| Compound | Space group | System | Method | Remark | Result |
|---|---|---|---|---|---|
| monoclinic HfO2 | P21/c | Ti on Hf's site next to interstitial Li, charge -1, spin 1, about C1 symmetry, nucleus: O with 3 Hf at 2.09 to 2.18 Å and 1 Ti at 2.19 Å, 2.19 Å from the atom with the most spin | PBEsol on HSE06 geometries | the sign means little, as η is near 1 | electric quadrupole interaction constant eQV_zz/h of O-17 -0.77 MHz |
| clean anatase TiO2(101) | - | Cl atom (bonded to Al) of intact adsorbed AlCl3, surface concentration Γ = 0.86 nm⁻² | HSE06 ΔSCF on r²SCAN+rVV10 geometries | not checked against measurements | ΔBE(Cl 2p3/2) vs. Cl bonded to Al in AlCl3(g) -2.16 eV |
| CoSi2(110), Co/Si-terminated: cyclo[C(CH2CH3)(SiI)CHCHCHCH]* → cyclo[C(CH2CH3)(Si)CHCHCHCH]* + I* | - | - | rev-vdW-DF2 | not checked against measurements | reaction energy at infinite separation of the adsorbed species -0.26 eV |
| wurtzite ZnO | P63mc | interstitial C, charge +1, 1 unpaired electron | DFT-PBEsol | from a small supercell, whose images affect the defect strongly; rough, as an atom is too loosely held to be harmonic | C–O stretching force constant for the nearest O atom 66.6 eV/Å²; stretching force constant between carbon and each of its 2 nearest zinc atoms 5.0 eV/Å² |
| F⁻ attack on the Si-N bond of Si(NH2)2-NH in the Si(NH2)2NH(SiH2NH)3 ring, a silicon nitride cluster model, in water | - | extra explicit waters: 3, etchant: 1 M, mechanism: associative | B3LYP-D4/C-PCM | this method missed its lab check; ωB97M-V's Si-N barriers are far below those from measured etch rates | ΔG(lower → upper point) at T = 25 °C using the barrier-determining pair from ωB97M-V 101.7 kJ mol⁻¹ |
| OH-terminated α-Al2O3(0001) with 15.3 bridging OH nm⁻² | - | band of the O-H stretch of hydrogen-bonded OH bonded to two Al (the lower in wavenumber of 2 such; one mode per cell) at the reacting site after the step O-H* + (O)2MoF4* → (O)3MoF3* + HF (earlier: MoF6 binds at O-H and loses F as HF, then the grafted group loses F as HF to another O-H), simulation cell of 1.4 nm² | r²SCAN+rVV10 | not checked against measurements; the product may have lower forms | IR intensity per cell from the dynamic dipole normal to the surface 64 km/mol |
| SiCl2CH3(ads) → CH3(ads) + SiCl2(ads) on Mo5Si3(110) with Si termination | - | - | harmonic transition-state theory on RPBE//rev-vdW-DF2 | - | log₁₀ of the forward rate constant k_f (s⁻¹) at 200 °C 1.9; log₁₀ of the forward rate constant k_f (s⁻¹) at 300 °C 3.8; log₁₀ of the forward rate constant k_f (s⁻¹) at 400 °C 5.2; log10 of the backward rate constant in site⁻¹ s⁻¹ at 300 °C and unit coverages 2.5 |
| isolated tantalum adatom on an unsupported 2H-WS2 monolayer | - | - | DFT-HSE06 | the same atoms are lower as another defect; such sites, shapes and spins missed their lab check | vertical height of Ta above the outermost atomic layer of the monolayer, charge state +1 0.29 angstrom; net Bader charge of Ta in the +1 charge state 1.42 e; total spin moment, charge state 0 1 μ_B; nearest-neighbor Ta–S distance in charge state 0 2.32 angstrom; vertical height of Ta above the outermost atomic layer of the monolayer, charge state 0 0.23 angstrom; net Bader charge of Ta in the 0 charge state 1.32 e |
| ferroelectric Pca2_1 Hf0.5Zr0.5O2(001) film sandwiched between O-terminated RuO2(100) electrodes under short-circuit conditions | - | 8 cation planes thick, ordered alloy, rutile RuO2 strained to fit the film, abrupt single-domain model, polarization counted from cubic fluorite, with 1/2 O removed and 1/2 N added for each outermost cation at its top interface, polarized toward the top interface | r²SCAN+rVV10 | not checked against measurements; an electrode reconstructed; an energy is sensitive to spin; the film became distorted at an interface; the reference film became distorted at an interface; includes any change in the interface's reconstruction | energy change from the stoichiometric interface (relative to O2 and N2 at 0 K, uncorrected) 3.11 eV per O replaced |
| the aqueous oxidation of the Si-H bond of Si(OH)-H on an edge of a ten-atom cage cut from silicon and capped with H, as on a (100) face (a cluster model of silicon) by H2O2 with F⁻ | - | 3 further explicit waters, etchant at 1 mol/L, its parts already together, multistep oxidation | PBE0-D3(BJ)/SMD//B3LYP-D4 | this method missed its lab check; the change with temperature is unreliable | log10 of the Eyring rate constant per bond (s⁻¹) at 80 °C and 1 M preassociated etchant -0.1 |
| reaction Zr(MeCp)* + H* → Zr* + MeCpH* on Si-terminated ZrSi2(021) (axes c < a < b) | - | MeCpH: 1-methylcyclopentadiene | harmonic transition-state theory on RPBE//rev-vdW-DF2 | the path's real top is probably higher; only an estimate, as no saddle converged | lg(k_f/s⁻¹) at 200 °C, site-normalised, unit coverages -14.5; lg(k_f/s⁻¹) at 300 °C, site-normalised, unit coverages -9.9; lg(k_f/s⁻¹) at 400 °C, site-normalised, unit coverages -6.6; log10 of the backward rate constant in site⁻¹ s⁻¹ at 300 °C and unit coverages 13.1 |
| orthorhombic disilicon dinitride oxide (Si2N2O) | Cmc2_1, no. 36 | sinoite-type, c < b < a setting, (001)[010] shear, all other stress components relaxed | DFT-r2SCAN | - | d_min(Si–N) at peak stress (neighbor pairs of the unstrained lattice) 1.68 angstrom; length of the longest original Si–N bond at the stress maximum 1.80 angstrom; d_min(Si–O) at peak stress (neighbor pairs of the unstrained lattice) 1.61 angstrom; length of the longest original Si–O bond at the stress maximum 1.64 angstrom |
| amorphous InGaZnO4 of low density (5.24 g/cm³) | - | Ga atom (bonded to 4 O; to 5 O without the defect; 2.35 Å from the defect) at an O vacancy (charge +2; the missing O was bonded to 1 In, 1 Ga and 1 Zn; nearest metals Ga at 2.4 Å, In at 2.5 Å, Zn at 2.6 Å, Ga at 2.8 Å and Zn at 3.3 Å) | DFT-r2SCAN | not checked against measurements; a learned potential made the glass; without the cell's charged background, about 0.2 eV higher per unit of positive charge; with the core hole its sign may differ | Ga 1s BE shift (initial state only) vs. mean Ga BE of the defect-free film 0.16 eV; initial-state Ga 1s core-level binding energy shift relative to the same atom in the defect-free structure 0.25 eV |
| initially clean monoclinic WO3(001) with 1.8 O per nm² each replaced by 2 Br | - | reaction O(surface) + 2 HBr(g) → 2 Br(surface) + H2O(g), cell area 1.08 nm² | r²SCAN+rVV10 | not checked against measurements | ΔE_r averaged over coverage from 0 to this value -0.77 eV; interval-averaged reaction energy (coverage from 0.9/nm² to the current coverage) -0.98 eV |
| 2H-aluminum nitride | - | Hf replacing Al, charge -1, spin 1, about Cs symmetry, nucleus: Al with 4 N at 1.87 to 1.91 Å, 3.35 Å from the atom with the most spin | PBEsol on HSE06 geometries | the ground state is unsure | ²⁷Al quadrupolar coupling constant -2.76 MHz; net unpaired spin inside the atomic Voronoi polyhedron 0.013 electrons |
| reactant complex of the gas-phase abstraction Ru(C2H5)Cp(CO)2 + F → Ru(C2H4)Cp(CO)2 + HF | - | multiplicity: doublet | PBE0-D3(BJ)//ωB97X-D3(BJ) | not checked against measurements | enthalpy relative to the separated reactants at 298 K -154.6 kJ mol⁻¹ |